First-principles data

* gaseous AsF5, name: arsenic pentafluoride: binary-encounter-Bethe (BEB) theory on G0W0 levels//ωB97X-D3(BJ) (remark: not checked against measurements) total electron ionization cross section at 500 eV 5.13 Å², total electron ionization cross section at 1000 eV 3.29 Å²